DFT results

Q: What does learned potential, on a structure that it relaxed and DFT didn't give for a tetragonal AgCuZnI<sub>4</sub>(001) slab (space group I-4)?
A: The E<sub>ads</sub> of CO (MLIP energy and geometry, no DFT relaxation) is -0.57 eV.

Task: estimate the learned potential, on a structure that it relaxed and DFT didn't result for the (110) surface of AgSc4InS8 (space group F-43m).
Answer: E<sub>ads</sub> of CO (MLIP energy and geometry, no DFT relaxation) -0.68 eV